First-principles data

crystal  symmetry  case  functional  remark  result
zinc blende cadmium telluride  F-43m  arsenic–chlorine defect pair (As(Te)–Cl(Te)), charge 0, atom: As with 4 Cd at 2.54 to 2.60 Å, part of the defect  PBEsol ΔSCF on r²SCAN geometries  such values missed their lab check  core-level As 3d binding-energy shift (relative to As on Te's site at charge -1) 0.34 eV
zinc blende gallium(III) arsenide  -  copper–silicon defect pair (Cu(Ga)–Si(Ga)), charge -1, atom: As with 1 Cu at 2.37 Å, 1 Si at 2.37 Å and 2 Ga at 2.46 Å, 2.4 Å from the defect  HSE06 ΔSCF on r²SCAN geometries  such values missed their lab check; one k-point can split like atoms by about 0.3 eV  core-level As 3d binding-energy shift (relative to the perfect crystal) -0.30 eV
Al2O3 on As-terminated In0.5Ga0.5As(001)  -  As atom (bonded to 1 Ga at 2.42 Å, 2 Al at 2.45 to 2.63 Å and 1 In at 2.63 Å; 3.7 Å from the defect's centre; 1.0 Å into the In0.5Ga0.5As from the interface) at a regular As-As bond with added F (charge -1; 0.2 Å into the In0.5Ga0.5As from the interface) in a stack  HSE06 ΔSCF  atoms' shifts narrowly missed their lab check; one small model of the interface; the alloy is an ordered stand-in; the passivant doesn't stay bonded at the defect  core-level As 3d binding-energy shift (relative to the mean line inside the In0.5Ga0.5As without the defect) -0.71 eV
CuAu-I ordered InGaAs2  P-4m2  S on As's site next to interstitial H, In and Ga in alternate (001) planes (the real alloy is mostly random), charge 0, atom: As with 2 Ga at 2.45 to 2.46 Å and 2 In at 2.61 to 2.64 Å, 3.0 Å from the defect  HSE06 ΔSCF on r²SCAN geometries  such values missed their lab check; one k-point can split like atoms by about 0.3 eV  core-level As 3d binding-energy shift (relative to the perfect crystal) -0.14 eV
zinc blende gallium(III) phosphide  F-43m  arsenic incorporated on the gallium sublattice, charge +2, atom: As with 4 P at 2.35 Å, part of the defect  PBEsol ΔSCF on r²SCAN geometries  such values missed their lab check; metastable, as the same atoms form a lower defect; one k-point can split like atoms by about 0.3 eV; less sure, as charge may have moved towards the hole  core-level As 3d binding-energy shift (relative to As on Ga's site at charge 0) 1.83 eV
cubic BAs  F-43m  Bi on B's site, charge 0, atom: As with 3 B at 2.02 to 2.04 Å and 1 Bi at 2.59 Å, 2.6 Å from the defect  HSE06 ΔSCF on r²SCAN geometries  such values missed their lab check; one k-point can split like atoms by about 0.3 eV  core-level As 3d binding-energy shift (relative to the perfect crystal) -0.63 eV
Al2O3 on arsenic-terminated (001) GaAs  -  As atom (bonded to 2 Ga at 2.52 to 2.57 Å and 1 As at 2.53 Å; 0.0 Å from the defect's centre; 0.7 Å into the GaAs from the interface) at an As dangling bond (backed by two Ga and one As) (charge -1; 0.7 Å into the GaAs from the interface) in a stack  HSE06 ΔSCF  atoms' shifts narrowly missed their lab check; one small model of the interface  core-level As 3d binding-energy shift (relative to the same atom without the defect) -1.03 eV
4H-silicon carbide  P63mc  arsenic–chlorine defect pair (As(Si)–Cl(C)), 4H polytype, charge 0, on the Si site with 4 C at 1.89 to 1.90 Å and the C site with 4 Si at 1.88 to 1.90 Å, atom: As with 3 C at 1.91 to 1.92 Å and 3 Si at 2.52 Å, part of the defect  HSE06 ΔSCF on r²SCAN geometries  such values missed their lab check  core-level As 3d binding-energy shift (relative to As on Si's site at charge +1) -1.81 eV